Calculated properties

Crystal & Symmetry & Theory & CBM effective mass [m0] \\
\hline
Rb5AuPoO2 & P4/mmm & r2SCAN+rVV10 & 0.99 \\
antimony telluride (Sb$_2$Te$_3$) & P-3m1 & r2SCAN+rVV10 & 0.14 \\
ZrCuNaTe$_3$ & Pnma & r2SCAN+rVV10 & 0.70 \\
CH$_5$B$_9$Br$_5$Cs & P4/nmm & r2SCAN+rVV10 & 0.88 \\
rubidium magnesium chloride (RbMgCl$_3$) & P6$_3$/mmc & r2SCAN+rVV10 & 0.38 \\
FrCaH3 & Pm-3m & DFT (r2SCAN) & 0.42 \\
CuZn(SO4)2 & P21/c & DFT (r2SCAN) & 10.00 \\
sodium trihydroxozincate (NaZn(OH)$_3$) & P4$_2$bc & DFT (r2SCAN) & 0.45 \\
Ca2O6ScTa & P21/c & DFT (r2SCAN) & 1.00 \\
ULiRb$_2$Se$_4$ & P2/m & r2SCAN+rVV10 & 9.00 \\
CuLa$_2$RbS$_4$ & Cmcm & r2SCAN+rVV10 & 0.79 \\
Al$_2$Ba$_3$N$_4$ & C2/c & DFT (r2SCAN) & 1.00 \\